SOGGA11 predicts that Sn4SSe7 (space group P3m1) (remark: doubtful: it includes the strain energy of another functional's geometry) has an E_f of -0.28 eV atom⁻¹.